Simulation summary

monoclinic Au$_{3}$Ag$_{2}$Zn$_{2}$ (001) surface (C2/m, no. 12), film thickness 12.6 Å by optB88-vdW (remark: doubtful: it includes the strain energy of another functional's geometry) => surface energy σ 1.59 J/m²
orthorhombic YRuO$_{3}$ (001) surface (Pnma, no. 62), film thickness 7.7 Å by r2SCAN meta-GGA => surface energy σ 1.62 J/m²
monoclinic Sc$_{4}$FeBi (001) surface (C2/c, no. 15), film thickness 5.2 Å by HSE06 hybrid DFT (remark: doubtful: it includes the strain energy of another functional's geometry) => surface energy σ 1.25 J/m²
monoclinic Sr$_{2}$Pt$_{2}$In (100) surface (C2/c, no. 15), film thickness 5.0 Å by MACE-MPA-0 (machine-learned potential) => surface energy σ 0.64 J/m²
hexagonal AgIn$_{3}$ (11$\bar{2}$0) surface (P$\bar{6}$m2, no. 187), film thickness 4.8 Å by r2SCAN+D3(BJ) => surface energy σ 0.64 J/m²
LiNbFeSn (F-43m), (110) surface, 6.5 Å film by SevenNet-l3i5+D3(BJ) (machine-learned potential) => surface energy σ 1.78 J/m²
YSi2 (P6/mmm), (10-11) surface, 15.7 Å film by MS-PBEl (remark: doubtful: it includes the strain energy of another functional's geometry) => surface energy σ 0.53 J/m²
cubic Hf$_{6}$Zr$_{2}$N (111) surface (Fm$\bar{3}$m, no. 225), film thickness 15.4 Å by r2SCAN+SOC (remark: doubtful: it includes the strain energy of another functional's geometry) => surface energy σ 1.89 J/m²
tetragonal Ti$_{2}$VSn (110) surface (P4/mmm, no. 123), film thickness 11.7 Å by HSE06 hybrid DFT (remark: doubtful: it includes the strain energy of another functional's geometry) => surface energy σ 1.80 J/m²
TlCuTiTe3 (P21/m), (010) surface, 5.8 Å film by r2SCAN+SOC (remark: doubtful: it includes the strain energy of another functional's geometry) => surface energy σ 0.40 J/m²
CaMg4Pd2 (P42/mnm), (001) surface, 11.0 Å film by r2SCAN meta-GGA => surface energy σ 0.96 J/m²
monoclinic Mg$_{2}$Pd$_{2}$In$_{3}$ (100) surface (C2/m, no. 12), film thickness 4.6 Å by GGA-PBEsol => surface energy σ 1.03 J/m²
trigonal ordered Cd$_{0.25}$Hg$_{0.5}$Zn$_{0.25}$S (11$\bar{2}$0) surface (P3m1, no. 156), film thickness 4.0 Å by HSE06 hybrid DFT => surface energy σ 0.19 J/m²
Ce2Ru2Al (Cmce), (010) surface, 9.9 Å film by r2SCAN meta-GGA => surface energy σ 1.32 J/m²
Ge3Si2C (P3m1), (11-20) surface, 3.7 Å film by HSE06 hybrid DFT (remark: doubtful: it includes the strain energy of another functional's geometry) => surface energy σ 0.48 J/m²
Pb3SSe2 (P-3m1), (11-20) surface, 6.4 Å film by optB86b-vdW (remark: doubtful: it includes the strain energy of another functional's geometry) => surface energy σ 0.73 J/m²
hexagonal Hf$_{2}$GaN (10$\bar{1}$0) surface (P6$_{3}$/mmc, no. 194), film thickness 11.0 Å by rev-vdW-DF2 (remark: doubtful: it includes the strain energy of another functional's geometry) => surface energy σ 2.62 J/m²
tetragonal Al$_{2}$CO (110) surface (I$\bar{4}$2d, no. 122), film thickness 4.7 Å by r2SCAN meta-GGA => surface energy σ 2.17 J/m²
tetragonal Sc$_{4}$Co (101) surface (I4/m, no. 87), film thickness 8.9 Å by GGA-PBEsol => surface energy σ 1.63 J/m²
tetragonal Ca$_{4}$AlSn$_{3}$ (101) surface (I4/mcm, no. 140), film thickness 8.0 Å by r2SCAN meta-GGA => surface energy σ 0.85 J/m²
tetragonal Al$_{2}$MoO$_{6}$ (001) surface (P4$_{2}$/mnm, no. 136), film thickness 17.1 Å by r2SCAN-L (remark: doubtful: it includes the strain energy of another functional's geometry) => surface energy σ 1.48 J/m²
monoclinic V$_{4}$Rh (001) surface (C2/m, no. 12), film thickness 10.5 Å by rev-vdW-DF2 (remark: doubtful: it includes the strain energy of another functional's geometry) => surface energy σ 3.10 J/m²
hexagonal CaSb (11$\bar{2}$0) surface (P6$_{3}$/mmc, no. 194), film thickness 14.2 Å by HSE06 hybrid DFT (remark: doubtful) => surface energy σ 0.68 J/m²
tetragonal Ta$_{5}$Rh (110) surface (P4/mmm, no. 123), film thickness 9.2 Å by PET-OMAD-S (machine-learned potential) => surface energy σ 2.55 J/m²